Calculated properties

Formula & Space group & Theory & Result \\
\hline
Sr$_{3}$Al$_{4}$Sn$_{2}$ & P$\bar{6}$2m & r2SCAN & electrons per atom (filled shells, Al 3p) 2.3; band centre from the Fermi level (filled shells, Al 3p) -2.84 eV; electrons per atom (filled shells, Sn 5s) 1.5; band centre from the Fermi level (filled shells, Sn 5s) -7.25 eV; electrons per atom (filled shells, Sn 5p) 3.5; band centre from the Fermi level (filled shells, Sn 5p) -1.94 eV \\
Tl$_{2}$ZrI$_{2}$Br$_{4}$ & C2/m & HSE06 & calculated band gap 3.0 eV \\
Ag₃RuF₇ & Cm & r2SCAN & mean Bader charge (Ag) 0.83 e; mean Bader charge (Ru) 2.07 e; mean Bader charge (F) -0.65 e \\
La4RuPd & C2/c & r2SCAN & quadrupole coupling size (Pd) 196 MHz; highest NQR line (Pd) 56.9 MHz \\
TmOsB$_{2}$ & Pnma & r2SCAN & volume 12 Å³ per atom \\
Sc$_{3}$Co$_{2}$Pt & P4/mmm & r2SCAN & field gradient Vzz (Co) 0.56 ×10²¹ V/m²; field gradient's asymmetry (Co) 0.00; quadrupole coupling size (Co) 5.64 MHz; highest NQR line (Co) 1.21 MHz \\
C$_{26}$H$_{28}$N$_{6}$ & P$\bar{1}$ & r²SCAN+rVV10 & shear modulus 4.1 GPa; Young's modulus 11.1 GPa; Poisson ratio 0.34; density 1.27 g/cm³; hydrostatic bulk modulus 11.5 GPa; universal anisotropy index 13 \\
ZnGaAl$_{6}$ & P4/mmm & r2SCAN & bulk modulus 86 GPa \\
Cs$_{3}$Pu(PO$_{4}$)$_{2}$ & C2/m & r2SCAN & energy above hull 0.0 meV/atom; cohesive energy 5.18 eV/atom; density 5.35 g/cm³; formation energy with spin-orbit coupling -2.685 eV/atom \\
Rb$_{2}$WCl$_{2}$F$_{4}$ & C2/m & r²SCAN+U & electrons per atom (filled shells, F 2p) 5.6; band centre from the valence band top (filled shells, F 2p) -4.64 eV \\
CaRh$_{4}$Si$_{3}$ & P4/mmm & r2SCAN & interband ε2 (3 eV) 11; interband ε2 (5 eV) 7.0 \\
Ti8PdSi2Sb4 & I-42m & r2SCAN & electrons per atom (filled shells, Sb 5s) 1.5; band centre from the Fermi level (filled shells, Sb 5s) -10.18 eV; electrons per atom (filled shells, Sb 5p) 3.7; band centre from the Fermi level (filled shells, Sb 5p) -3.55 eV \\